Calculations on YNi₄Ge [Cmmm, no. 65] with r2SCAN meta-GGA yield an average volume per atom of 13.7 Å³ per atom.
Calculations on HfZrSnS₆ [R3, no. 146] with PET-OMAD-S+D3(BJ) (machine-learned potential) yield an average volume per atom of 20.8 Å³ per atom.